Computed values

a-InGaZnO$_4$, O atom (neighbours Zn at 1.86 Å (which has 3 O), In at 2.04 Å (5 O), In at 2.10 Å (5 O); 3.3 Å from the defect) at an O vacancy (charge +2; the missing O was bonded to 2 In and 1 Ga; nearest metals In at 2.3 Å, Ga at 2.9 Å, In at 3.0 Å, Ga at 3.7 Å and Ga at 3.8 Å), 1 eV broadening, energy scale calibrated to ZnO's measured peak | LAK with a full core hole on r2SCAN geometries (remark: not checked against measurements; a learned potential made the glass) | O K-edge absorption intensity at the top of peak 1 of 3 (as a cross section) 0.85 Mb | O K-edge XAS peak cross-section (peak 2 of 3) 0.75 Mb | O K-edge absorption cross section at the 3rd of 3 peaks 0.73 Mb
amorphous In-Ga-Zn oxide (In:Ga:Zn = 10:1:1), O atom (neighbours In at 2.15 Å (which has 3 O), In at 2.17 Å (5 O), In at 2.19 Å (5 O), In at 2.37 Å (6 O); 2.45 Å from the defect) at an O vacancy (charge 0; the missing O was bonded to 3 In; nearest metals In at 1.5 Å, In at 1.9 Å, In at 2.6 Å, In at 3.0 Å and In at 3.5 Å), 1 eV broadening, energy scale calibrated to ZnO's measured peak | r2SCAN with half a core hole (remark: not checked against measurements; a learned potential made the glass) | O K-edge absorption intensity at the top of peak 1 of 4 (as a cross section) 1.16 Mb | O K-edge XAS peak cross-section (peak 2 of 4) 0.99 Mb | O K-edge absorption cross section at the 3rd of 4 peaks 0.82 Mb | photoabsorption cross-section σ at O K-edge peak 4 of 4 0.43 Mb
amorphous indium zinc oxide with an atomic In:Zn ratio of 1:3, O atom (neighbours Zn at 1.99 Å (which has 4 O), Zn at 2.04 Å (5 O), Zn at 2.05 Å (5 O), In at 2.14 Å (5 O); 3.56 Å from the defect) at an O vacancy (charge 0; the missing O was bonded to 2 In and 2 Zn; nearest metals In at 1.7 Å, Zn at 2.3 Å, In at 2.5 Å, Zn at 2.6 Å and Zn at 3.1 Å), 1 eV broadening, energy scale calibrated to ZnO's measured peak | LAK with a full core hole on r2SCAN geometries (remark: not checked against measurements; a learned potential made the glass; it may ionize in a larger cell; includes a lasting rearrangement of the glass) | O K-edge absorption intensity at the top of peak 1 of 2 (as a cross section) 1.02 Mb | O K-edge XAS peak cross-section (peak 2 of 2) 0.49 Mb
amorphous mixed oxide of indium, gallium and zinc in the atomic proportions 1:3:6, O atom (of a hydroxyl; neighbours Zn at 2.03 Å (which has 4 O), Zn at 2.11 Å (5 O), In at 2.28 Å (5 O); H at 1.002 Å; 1.0 Å from the defect) at interstitial H (charge +1; as a hydroxyl; nearest metals Zn at 2.4 Å, Zn at 2.5 Å, Zn at 2.7 Å, Ga at 2.9 Å and In at 2.9 Å), 1 eV broadening, energy scale calibrated to ZnO's measured peak | LAK with a full core hole on r2SCAN geometries (remark: not checked against measurements; a learned potential made the glass) | O K-edge absorption intensity at the top of peak 1 of 3 (as a cross section) 1.18 Mb | O K-edge XAS peak cross-section (peak 2 of 3) 1.56 Mb | O K-edge absorption cross section at the 3rd of 3 peaks 0.38 Mb
amorphous mixed oxide of indium, gallium and zinc in the atomic proportions 1:3:2, O atom (neighbours Ga at 1.85 Å (which has 4 O), Ga at 1.89 Å (4 O), Zn at 1.98 Å (4 O)), defect-free, quenched sample 1, 1 eV broadening, energy scale calibrated to ZnO's measured peak | r2SCAN with half a core hole (remark: not checked against measurements; a learned potential made the glass) | O K-edge absorption intensity at the top of peak 1 of 2 (as a cross section) 1.43 Mb | O K-edge XAS peak cross-section (peak 2 of 2) 0.77 Mb
amorphous mixed oxide of indium, gallium and zinc in the atomic proportions 1:1:2, O atom (neighbours Ga at 1.82 Å (which has 4 O), Zn at 1.89 Å (3 O), In at 2.11 Å (6 O)), defect-free, quenched sample 4, 1 eV broadening, energy scale calibrated to ZnO's measured peak | r2SCAN with a full core hole (remark: not checked against measurements; a learned potential made the glass) | O K-edge absorption intensity at the top of peak 1 of 3 (as a cross section) 0.86 Mb | O K-edge XAS peak cross-section (peak 2 of 3) 0.71 Mb | O K-edge absorption cross section at the 3rd of 3 peaks 0.81 Mb
amorphous In-Ga-Zn oxide (In:Ga:Zn = 4:2:3), O atom (of a hydroxyl; neighbours Zn at 2.09 Å (which has 5 O), In at 2.18 Å (6 O), In at 2.34 Å (6 O); H at 0.994 Å; 0.99 Å from the defect) at interstitial H (charge +1; as a hydroxyl; nearest metals Zn at 2.3 Å, In at 2.6 Å, In at 2.6 Å, Zn at 2.6 Å and In at 3.0 Å), 1 eV broadening, energy scale calibrated to ZnO's measured peak | r2SCAN with a full core hole (remark: not checked against measurements; a learned potential made the glass; the structure isn't a minimum in HSE06; includes a lasting rearrangement of the glass) | O K-edge absorption intensity at the top of peak 1 of 2 (as a cross section) 1.02 Mb | O K-edge XAS peak cross-section (peak 2 of 2) 1.16 Mb
amorphous In-Ga-Zn oxide (In:Ga:Zn = 1:1:4), O atom (of a hydroxyl; neighbours Ga at 1.90 Å (which has 4 O), Zn at 2.04 Å (4 O); H at 0.981 Å; 0.98 Å from the defect) at interstitial H (charge +1; as a hydroxyl; nearest metals Ga at 2.4 Å, Zn at 2.6 Å, In at 2.6 Å, Ga at 3.1 Å and Ga at 3.5 Å), 1 eV broadening, energy scale calibrated to ZnO's measured peak | LAK with a full core hole on r2SCAN geometries (remark: not checked against measurements; a learned potential made the glass) | O K-edge absorption intensity at the top of peak 1 of 3 (as a cross section) 1.06 Mb | O K-edge XAS peak cross-section (peak 2 of 3) 1.61 Mb | O K-edge absorption cross section at the 3rd of 3 peaks 0.38 Mb
amorphous In-Ga oxide (In:Ga = 1:1), O atom (neighbours Ga at 1.84 Å (which has 4 O), Ga at 2.01 Å (5 O), In at 2.08 Å (6 O); 2.77 Å from the defect) at an O vacancy (charge +2; the missing O was bonded to 2 In and 1 Ga; nearest metals In at 2.1 Å, In at 2.4 Å, Ga at 2.6 Å, Ga at 3.6 Å and In at 3.7 Å), 1 eV broadening, energy scale calibrated to ZnO's measured peak | LAK with a full core hole on r2SCAN geometries (remark: not checked against measurements; a learned potential made the glass; includes a lasting rearrangement of the glass) | O K-edge absorption intensity at the top of peak 1 of 3 (as a cross section) 0.98 Mb | O K-edge XAS peak cross-section (peak 2 of 3) 0.88 Mb | O K-edge absorption cross section at the 3rd of 3 peaks 0.44 Mb
amorphous mixed oxide of indium, gallium and zinc in the atomic proportions 1:2:1, O atom (neighbours Ga at 1.83 Å (which has 4 O), Zn at 1.95 Å (4 O), In at 2.21 Å (6 O), Zn at 2.26 Å (4 O); 2.95 Å from the defect) at an O vacancy (charge 0; the missing O was bonded to 1 In, 1 Ga and 1 Zn; nearest metals Ga at 1.6 Å, Zn at 1.8 Å, In at 2.0 Å, Zn at 3.4 Å and Ga at 3.5 Å), 1 eV broadening, energy scale calibrated to ZnO's measured peak | r2SCAN with half a core hole (remark: not checked against measurements; a learned potential made the glass) | O K-edge absorption intensity at the top of peak 1 of 3 (as a cross section) 0.82 Mb | O K-edge XAS peak cross-section (peak 2 of 3) 1.17 Mb | O K-edge absorption cross section at the 3rd of 3 peaks 0.40 Mb
amorphous mixed oxide of indium, gallium and zinc in the atomic proportions 3:1:1, O atom (neighbours Zn at 2.00 Å (which has 4 O), In at 2.10 Å (5 O), In at 2.16 Å (6 O), In at 2.53 Å (6 O)), defect-free, quenched sample 4, 1 eV broadening, energy scale calibrated to ZnO's measured peak | LAK with a full core hole on r2SCAN geometries (remark: not checked against measurements; a learned potential made the glass) | O K-edge absorption intensity at the top of peak 1 of 3 (as a cross section) 1.21 Mb | O K-edge XAS peak cross-section (peak 2 of 3) 0.78 Mb | O K-edge absorption cross section at the 3rd of 3 peaks 0.47 Mb
amorphous Ga2O3, O atom (neighbours Ga at 1.88 Å (which has 4 O), Ga at 1.88 Å (4 O), Ga at 1.96 Å (5 O)), defect-free, quenched sample 2, 1 eV broadening, energy scale calibrated to ZnO's measured peak | r2SCAN with a full core hole (remark: not checked against measurements; a learned potential made the glass) | O K-edge absorption intensity at the top of peak 1 of 2 (as a cross section) 1.37 Mb | O K-edge XAS peak cross-section (peak 2 of 2) 1.10 Mb
amorphous In-Ga-Zn oxide (In:Ga:Zn = 5:1:3), O atom (neighbours Zn at 1.99 Å (which has 5 O), In at 2.16 Å (5 O), In at 2.18 Å (6 O), In at 2.28 Å (5 O)), defect-free, quenched sample 3, 1 eV broadening, energy scale calibrated to ZnO's measured peak | r2SCAN with half a core hole (remark: not checked against measurements; a learned potential made the glass) | O K-edge absorption intensity at the top of peak 1 of 4 (as a cross section) 0.93 Mb | O K-edge XAS peak cross-section (peak 2 of 4) 0.84 Mb | O K-edge absorption cross section at the 3rd of 4 peaks 0.91 Mb | photoabsorption cross-section σ at O K-edge peak 4 of 4 0.41 Mb